Simulation summary

aminated monoclinic HfO2(001), with 3.8 bridging NH2 and 3.8 bridging OH per nm², surface Hf atom (bonded to 5 O and N, and to O of the adsorbate; 1.3 Å below the adsorbate-free surface's top heavy atom) beside intact adsorbed RuO4, coverage 0.95 per nm²; r2SCAN on r2SCAN+rVV10 geometries (remark: the surface is metastable, as it has a lower form); Bader atomic charge q(Hf) in the electronic ground state: 2.60 e; final-state Bader charge of Hf, including the core-hole charge: 2.75 e